Simulation summary

According to DFT-r2SCAN, an O atom (bonded to 3 In; 3.37 Å from the defect) at an O vacancy holding one H (charge +1; as H on metal; the missing O was bonded to 4 In; nearest metals In at 2.2 Å, In at 2.2 Å, In at 2.4 Å, In at 2.6 Å and In at 3.6 Å) in amorphous In2O3 (remark: such values missed their lab check; a learned potential made the glass; includes a lasting rearrangement of the glass) has a quadrupole coupling C_Q of ¹⁷O of 3.17 MHz and a field-gradient asymmetry η of 0.65.